First-principles data

LaCaSi2H2 in Amm2 by GGA-PBEsol => resistivity at 300 K of a square wire 8 nm wide 27.7 μΩ cm
RhAuZn2 in P4/mmm by GGA-PBEsol => resistivity at 300 K of a square wire 8 nm wide 21.6 μΩ cm
Bi2Th2AsSe in P4mm by GGA-PBEsol => resistivity at 300 K of a square wire 8 nm wide 26.4 μΩ cm
Al5CoLu in P4/mmm by GGA-PBEsol => resistivity at 300 K of a square wire 8 nm wide 19.7 μΩ cm
RuGaAl in P4/mmm by GGA-PBEsol => resistivity at 300 K of a square wire 8 nm wide 73.9 μΩ cm
PtCd in P4/mmm by GGA-PBEsol => resistivity at 300 K of a square wire 8 nm wide 14.1 μΩ cm
Nb3Os in Fm-3m by GGA-PBEsol => resistivity at 300 K of a square wire 8 nm wide 20.1 μΩ cm
YCoAl5 in P4/mmm by GGA-PBEsol => resistivity at 300 K of a square wire 8 nm wide 19.9 μΩ cm
PtBaAs in P6_3/mmc by GGA-PBEsol => resistivity at 300 K of a square wire 8 nm wide 58.1 μΩ cm
Bi2LaLi in P4/nmm by GGA-PBEsol => resistivity at 300 K of a square wire 8 nm wide 47.1 μΩ cm
rock-salt ScSb in Fm-3m by GGA-PBEsol => resistivity at 300 K of a square wire 8 nm wide 47.0 μΩ cm
AuBa in Cmcm by GGA-PBEsol => resistivity at 300 K of a square wire 8 nm wide 25.1 μΩ cm
Mg2PdPt4Zn3 in Pmmm by GGA-PBEsol => resistivity at 300 K of a square wire 8 nm wide 12.0 μΩ cm
FeB-type NiY by GGA-PBEsol => resistivity at 300 K of a square wire 8 nm wide 40.8 μΩ cm
Pd2YbLa2 in Cmmm by GGA-PBEsol => resistivity at 300 K of a square wire 8 nm wide 53.6 μΩ cm
ThCr2Si2-type Ir2LaSi2 by GGA-PBEsol => resistivity at 300 K of a square wire 8 nm wide 20.7 μΩ cm